Simulation summary

r2SCAN+rVV10 run on tetragonal (P42/nmc) ZrO2 with Ba on 3.12% of the cation sites and Mo on 3.12% of the cation sites, stress-free, one quasi-random Zr30BaMoO64 cell finished: mass per unit volume = 6.048 g cm⁻³, effective phonon frequency of the polar modes = 223 1/cm
DFT (PBEsol) run on Al₃V (I4/mmm), anti-site disordering, D022 structure, long-range order parameter 0.75, where 1 is ordered and 0 random, begun with parallel moments finished: mass per unit volume = 3.74 g cm⁻³, ΔV/V_0 vs. the defect-free crystal with equal site count (uncertainty ≥ 0.5 percentage points) = 1.5 %
rev-vdW-DF2 run on solid Pt(C8H8NO)2 (C8H8NO has SMILES CC([O-])=Cc1ccccn1), molecular crystal, space group P21/c, 2 formula units per primitive cell, hypothetical packing copied from the Pd analogue finished: volumetric mass density = 2.246 g cm⁻³, unit cell dimension along the unique axis = 5.978 Å, lowest optical phonon frequency at Γ = 27 1/cm
DFT (PBEsol) run on Ta (Im-3m), Ni randomly substituted for Ta, 12.0 per 100 lattice sites finished: mass per unit volume = 16.5 g cm⁻³, ΔV/V_0 vs. the defect-free crystal with equal site count (uncertainty ≥ 0.5 percentage points) = -4.7 %
DFT (PBEsol) run on Cu (Fm-3m), Sb randomly substituted for Cu, 2.9 per 100 lattice sites finished: mass per unit volume = 9.31 g cm⁻³, ΔV/V_0 vs. the defect-free crystal with equal site count (uncertainty ≥ 0.5 percentage points) = 3.3 %
rev-vdW-DF2 run on solid V(C10H21O)3O (C10H21O has SMILES CC(C)(C)C(C)([O-])C(C)(C)C), molecular crystal, space group C2/c, 4 formula units per primitive cell, an ordered model of a disordered crystal finished: volumetric mass density = 1.144 g cm⁻³, unit cell dimension along the unique axis = 8.125 Å
r2SCAN+rVV10 run on P21/c monoclinic phase of Hf₀.₇₅Zr₀.₂₅O₂ with Si dopants occupying 3.12% of cation sites, stress-free, one quasi-random Hf23Zr8SiO64 cell finished: mass per unit volume = 8.883 g cm⁻³, effective phonon frequency of the polar modes = 349 1/cm
DFT (PBEsol) run on NiAl (Pm-3m), randomly placed Ta atoms on Al sites, 6.1 per 100 lattice sites, or 12% of the Al sites, begun with parallel moments finished: mass per unit volume = 7.19 g cm⁻³, ΔV/V_0 vs. the defect-free crystal with equal site count (uncertainty ≥ 0.5 percentage points) = 3.5 %
DFT (PBEsol) run on Al₃Ni₂ (P-3m1), anti-site disordering, long-range order parameter 0.50, where 1 is ordered and 0 random (remark: the lattice partly rebuilt itself on relaxing; not fully relaxed) finished: mass per unit volume = 4.82 g cm⁻³, ΔV/V_0 vs. the defect-free crystal with equal site count (uncertainty ≥ 0.5 percentage points) = 1.5 %
rev-vdW-DF2 run on solid Cr(tBu-amd)2(C4H6N3) (C4H6N3 has SMILES Cc1n[n-]c(C)n1), molecular crystal, space group C2/c, 2 formula units per primitive cell finished: volumetric mass density = 1.190 g cm⁻³, unit cell dimension along the unique axis = 16.311 Å, lowest optical phonon frequency at Γ = 12 1/cm
DFT (PBEsol) run on AlZr₃ (Pm-3m), anti-site disordering, long-range order parameter 0.74, where 1 is ordered and 0 random finished: mass per unit volume = 6.10 g cm⁻³, ΔV/V_0 vs. the defect-free crystal with equal site count (uncertainty ≥ 0.5 percentage points) = 0.9 %
DFT (PBEsol) run on Al₂Sc (Fd-3m), anti-site disordering, long-range order parameter 0.01, where 1 is ordered and 0 random (remark: the lattice partly rebuilt itself on relaxing; a cell changed shape, which a film might not allow) finished: mass per unit volume = 2.91 g cm⁻³, ΔV/V_0 vs. the defect-free crystal with equal site count (uncertainty ≥ 0.5 percentage points) = 5.7 %
DFT (PBEsol) run on Al₃Sc (Pm-3m), Ru randomly substituted for Al, 2.9 per 100 lattice sites, or 4% of the Al sites finished: mass per unit volume = 3.32 g cm⁻³, ΔV/V_0 vs. the defect-free crystal with equal site count (uncertainty ≥ 0.5 percentage points) = -0.8 %
r2SCAN+rVV10 run on Y,W-codoped polar orthorhombic Hf₀.₅Zr₀.₅O₂ (Pca2₁) with 6.25% Y and 3.12% W on the cation sites, stress-free, one quasi-random Zr15Hf14Y2WO64 cell finished: mass per unit volume = 8.073 g cm⁻³, effective phonon frequency of the polar modes = 302 1/cm
rev-vdW-DF2 run on solid LiMg(hmds)3, molecular crystal, space group P-1, 2 formula units per primitive cell finished: volumetric mass density = 1.089 g cm⁻³
rev-vdW-DF2 run on solid Tb(thd)3(C7H10N2) (C7H10N2 has SMILES CN(C)c1ccncc1), molecular crystal, space group P21, 2 formula units per primitive cell finished: volumetric mass density = 1.341 g cm⁻³, unit cell dimension along the unique axis = 18.767 Å
r2SCAN+rVV10 run on polar orthorhombic (Pca21) ZrO2 with Ca on 6.25% of the cation sites and compensating vacancies on 3.12% of the O sites, (001) film at 0% biaxial strain, one quasi-random Zr30Ca2O62 cell (remark: the polar phase is strongly distorted) finished: mass per unit volume = 5.792 g cm⁻³, effective phonon frequency of the polar modes = 266 1/cm
rev-vdW-DF2 run on solid Fe(C9H11O)(C5H5) (C9H11O has SMILES CCCC([O-])=C1C=CC=C1), molecular crystal, space group P212121, 4 formula units per primitive cell finished: volumetric mass density = 1.511 g cm⁻³, shortest cell axis length = 5.644 Å, intermediate unit cell dimension = 9.851 Å, greatest of the three unit-cell edge lengths = 20.252 Å, lowest optical phonon frequency at Γ = 26 1/cm
DFT (PBEsol) run on amorphous Ru36Si24N40, melt-quenched (remark: some light atoms bonded to each other; its elements have begun to separate, so it may depend on the cell's size; not fully relaxed; a learned potential made the glass) finished: gravimetric density = 6.71 g cm⁻³